At the r2SCAN meta-GGA level, ScTi7Mo2Al6 [C2] (remark: doubtful: it includes the strain energy of another functional's geometry) shows an energy of mixing from Sc4MoAl3 and Ti4MoAl3 in the I4/mmm structure of -0.446 meV/atom.